Calculated properties

* amorphous InGaZnO₄ generated with a cooling rate of 3 K/ps, O atom (bonded to 1 In, 1 Ga and 2 Zn; 3.90 Å from the defect) at interstitial H (charge -1; as a hydroxyl; nearest metals In at 2.5 Å, In at 2.5 Å, In at 2.7 Å, Zn at 2.8 Å and Zn at 2.8 Å): r2SCAN (remark: such values missed their lab check; a learned potential made the glass; it may ionize in a larger cell; metals trap two of the electrons, and in HSE06 such forms are almost never as stable as charge +1; includes a lasting rearrangement of the glass) ¹⁷O QCC (C_Q) 3.36 MHz, asymmetry parameter of the nuclear quadrupole interaction 0.56